We ran CCSD(T)//ωB97X-D3(BJ) on the gas-phase dissociative ionization e⁻ + Ga(vinyl) → Ga + C2H3⁺ + 2 e⁻ (remark: not checked against measurements) and found that its thermochemical threshold at 0 K is 11.67 eV.
We ran ωB97M-V//ωB97X-D3(BJ) on the gas-phase dissociative electron attachment e⁻ + SH(NEtMe) → S(NEtMe) + H⁻ (remark: not checked against measurements) and found that its thermochemical threshold at 0 K is 2.15 eV.
We ran PBE0-D3(BJ)//ωB97X-D3(BJ) on the gas-phase dissociative ionization e⁻ + RuCl2(CO)2 → RuCl2(CO)⁺ + CO + 2 e⁻ (remark: not checked against measurements; a ground state's spin is unsure) and found that its thermochemical threshold at 0 K is 10.86 eV.
When the gas-phase dissociative ionization e⁻ + Nb(NtBu)H2 → NbH2⁺ (rearranged) + NtBu + 2 e⁻ is calculated with ωB97M-V//ωB97X-D3(BJ) (remark: not checked against measurements; unsure, as CCSD(T) disagrees), the thermochemical threshold at 0 K is 12.54 eV.
When dissociative electron attachment to gas-phase ScOBr yielding ScBr⁻ + O is calculated with PBE0-D3(BJ)//ωB97X-D3(BJ) (remark: not checked against measurements), the thermochemical threshold at 0 K is 5.81 eV.
We ran CCSD(T)//ωB97X-D3(BJ) on the Cl⁻ + HfCl2(NH3)⁺ ion-pair channel of gas-phase HfCl3(NH3) under electron impact (remark: not checked against measurements) and found that its thermochemical threshold at 0 K is 7.60 eV.
When the gas-phase dissociative electron attachment e⁻ + Zr(NH2)3 → Zr(NH2)2⁻ + NH2 is calculated with r²SCAN-D4//ωB97X-D3(BJ) (remark: not checked against measurements), the thermochemical threshold at 0 K is 4.00 eV.
We ran B2GP-PLYP-D3(BJ)//ωB97X-D3(BJ) on the gas-phase ion-pair formation e⁻ + GaMe(NH2)2 → Ga(NH2)2⁺ + CH3⁻ + e⁻ (remark: not checked against measurements) and found that its thermochemical threshold at 0 K is 9.95 eV.
We ran CCSD(T)//ωB97X-D3(BJ) on electron-impact cracking of InH2(OH2) gas to InH2⁺ + H2O + 2e⁻ (remark: not checked against measurements) and found that its thermochemical threshold at 0 K is 7.02 eV.
When the gas-phase ion-pair formation e⁻ + ZrF(OH)2 → Zr(OH)2⁺ + F⁻ + e⁻ is calculated with B2GP-PLYP-D3(BJ)//ωB97X-D3(BJ) (remark: not checked against measurements), the thermochemical threshold at 0 K is 9.74 eV.
We ran ωB97M-V//ωB97X-D3(BJ) on the ionizing electron–Rh(SiH3)(CO)4 collision producing Rh(CO)4 + SiH3⁺ + 2e in the gas phase (remark: not checked against measurements) and found that its thermochemical threshold at 0 K is 10.72 eV.
When dissociative electron attachment to gas-phase SnClBr yielding SnCl⁻ + Br is calculated with CCSD(T)//ωB97X-D3(BJ) (remark: not checked against measurements), the thermochemical threshold at 0 K is 1.97 eV.
We ran CCSD(T)//ωB97X-D3(BJ) on the gas-phase DEA channel GeH2(CO) + e⁻ → GeH2⁻ + CO (remark: not checked against measurements) and found that its thermochemical threshold at 0 K is -0.44 eV.
We ran r²SCAN-D4//ωB97X-D3(BJ) on the Cl⁻ + AlClBr⁺ ion-pair channel of gas-phase AlCl2Br under electron impact (remark: not checked against measurements) and found that its thermochemical threshold at 0 K is 9.07 eV.
We ran r²SCAN-D4//ωB97X-D3(BJ) on the gas-phase dissociative electron attachment e⁻ + AlH2(NEtMe) → AlH(NEtMe)⁻ + H (remark: not checked against measurements) and found that its thermochemical threshold at 0 K is 2.53 eV.
When the gas-phase dissociative electron attachment e⁻ + PH(OH) → PH + OH⁻ is calculated with r²SCAN-D4//ωB97X-D3(BJ) (remark: not checked against measurements), the thermochemical threshold at 0 K is 2.11 eV.
When the gas-phase dissociative electron attachment e⁻ + SnMe3(NHMe) → SnMe2(NHMe) + CH3⁻ is calculated with r²SCAN-D4//ωB97X-D3(BJ) (remark: not checked against measurements), the thermochemical threshold at 0 K is 2.62 eV.
When the gas-phase dissociative electron attachment e⁻ + InH(OtBu) → In(OtBu) + H⁻ is calculated with r²SCAN-D4//ωB97X-D3(BJ) (remark: not checked against measurements), the thermochemical threshold at 0 K is 0.36 eV.
When the gas-phase DEA channel SiCl(OH)2 + e⁻ → SiCl(OH)⁻ + OH is calculated with PBE0-D3(BJ)//ωB97X-D3(BJ) (remark: not checked against measurements), the thermochemical threshold at 0 K is 2.93 eV.
When the gas-phase reaction e + (TaF5)2 → e + TaF5⁺ + TaF5⁻ is calculated with PBE0-D3(BJ)//ωB97X-D3(BJ) (remark: not checked against measurements), the thermochemical threshold at 0 K is 13.14 eV.
We ran B2GP-PLYP-D3(BJ)//ωB97X-D3(BJ) on the gas-phase dissociative electron attachment e⁻ + SeCl(NMe2) → Se(NMe2)⁻ + Cl (remark: not checked against measurements) and found that its thermochemical threshold at 0 K is 1.12 eV.
We ran PBE0-D3(BJ)//ωB97X-D3(BJ) on the gas-phase ion-pair formation e⁻ + SbH2(tBu) → SbH(tBu)⁺ (rearranged) + H⁻ + e⁻ (remark: not checked against measurements) and found that its thermochemical threshold at 0 K is 9.63 eV.
We ran PBE0-D3(BJ)//ωB97X-D3(BJ) on the gas-phase DEA channel ZrCl3(OAc) + e⁻ → ZrCl3⁻ + OAc (remark: not checked against measurements; a ground state's spin is unsure) and found that its thermochemical threshold at 0 K is 3.82 eV.
When dissociative electron attachment to gas-phase SbOBr yielding SbBr⁻ + O is calculated with r²SCAN-D4//ωB97X-D3(BJ) (remark: not checked against measurements), the thermochemical threshold at 0 K is 2.96 eV.
When the gas-phase ion-pair formation e⁻ + GeH3(SH) → GeH3⁺ + SH⁻ + e⁻ is calculated with PBE0-D3(BJ)//ωB97X-D3(BJ) (remark: not checked against measurements), the thermochemical threshold at 0 K is 9.09 eV.
When dissociative electron ionisation of isolated MoHCl2 to MoHCl⁺ + Cl + 2e⁻ (cation rearranged) is calculated with CCSD(T)//ωB97X-D3(BJ) (remark: not checked against measurements), the thermochemical threshold at 0 K is 12.01 eV.
When the gas-phase dissociative electron attachment e⁻ + SbEt2 → SbEt⁻ + C2H5 is calculated with ωB97M-V//ωB97X-D3(BJ) (remark: not checked against measurements), the thermochemical threshold at 0 K is 1.07 eV.
We ran r²SCAN-D4//ωB97X-D3(BJ) on the dissociation of an isolated SiH2BrI molecule into SiHBrI and H⁻ upon capture of a free electron (remark: not checked against measurements) and found that its thermochemical threshold at 0 K is 2.85 eV.
When the gas-phase ion-pair formation e⁻ + Cu(acac)(PH3) → Cu(PH3)⁺ + acac⁻ + e⁻ (acac: acetylacetonato) is calculated with r²SCAN-D4//ωB97X-D3(BJ) (remark: not checked against measurements), the thermochemical threshold at 0 K is 7.78 eV.
When the gas-phase dissociative ionization e⁻ + ZnHEt → ZnH⁺ + C2H5 + 2 e⁻ is calculated with CCSD(T)//ωB97X-D3(BJ) (remark: not checked against measurements), the thermochemical threshold at 0 K is 10.82 eV.
We ran B2GP-PLYP-D3(BJ)//ωB97X-D3(BJ) on the gas-phase ion-pair formation e⁻ + SiEt3Cl → SiEt2Cl⁻ + C2H5⁺ + e⁻ (remark: not checked against measurements) and found that its thermochemical threshold at 0 K is 10.28 eV.
When the gas-phase dissociative electron attachment e⁻ + SiCl2(OiPr) → SiCl2⁻ + OiPr is calculated with ωB97M-V//ωB97X-D3(BJ) (remark: not checked against measurements), the thermochemical threshold at 0 K is 1.87 eV.